When OsTiLaO6 in P42/m is calculated with r2SCAN, the calculated minimum direct band gap is 0.19 eV.
When LaWO3N in Cc (compare: mixture) is calculated with PBEsol against the same mixture, the formation energy with respect to competing phases (PBEsol) is 72 meV atom⁻¹.
We ran r2SCAN on K3Nb3V2O14 in P-3m1 and found that its formation enthalpy is -2.7 eV/atom.
When In2BiTe2 in R-3m is calculated with r2SCAN+rVV10, the atomic volume is 36 Å3/atom.